We ran r²SCAN on r²SCAN+rVV10 geometries on a surface O atom (bonded to 3 Hf, and to Hf of the adsorbate; 2.7 Å below the adsorbate-free surface's top heavy atom) beside the adsorbed product of the step O-Hf(NEtMe)3* + H2O → O-Hf(NEtMe)2(OH)* + HNEtMe (earlier: Hf(NEtMe)4 binds at O-H and loses NEtMe as HNEtMe) on amorphous HfO2 bearing 6.7 OH groups per square nanometer (coverage 0.84 per nm²) (remark: one small patch, and a learned potential made the glass; the product may have lower forms) and found that its Bader charge of O (ground state) is -1.35 e and its Bader charge of O (with the core hole, counting its charge) is -0.82 e.